Within r2SCAN ΔSCF on r2SCAN+rVV10 geometries, a P atom (in C4H11O3P; bonded to 3 O and C) of reacted BuPO3H2 (bonded to the surface, from which Cl came loose) on Si(100)-(2×1) with the dangling bond of every dimer atom saturated by one Cl (coverage 0.42 per nm²) (remark: not checked against measurements; other products may be lower) is found to have a core-level P 2p3/2 binding-energy shift (relative to P bonded to 3 O and C in gaseous BuPO3H2) of 0.92 eV, an initial-state part of the P 2p3/2 shift (relative to P bonded to 3 O and C in gaseous BuPO3H2) of 2.58 eV and a final-state (screening) part of the P 2p3/2 shift (relative to P bonded to 3 O and C in gaseous BuPO3H2) of -1.66 eV.

A P atom (bonded to 3 H, and to Si of the surface) of intact adsorbed PH3 on bare Si0.5Ge0.5(100) in the p(2×2) buckled-dimer reconstruction (coverage 0.82 per nm²) was studied in r2SCAN ΔSCF on r2SCAN+rVV10 geometries (remark: not checked against measurements; one random arrangement of the alloy), where its ΔBE(P 2p3/2) vs. gas-phase PH3 (reference P bonded to 3 H) equals -0.23 eV, its initial-state contribution to the P 2p3/2 core-level shift relative to P bonded to 3 H in gas-phase PH3 equals 2.67 eV and its P 2p3/2 final-state shift (screening part only) vs. P bonded to 3 H in PH3(g) equals -2.90 eV.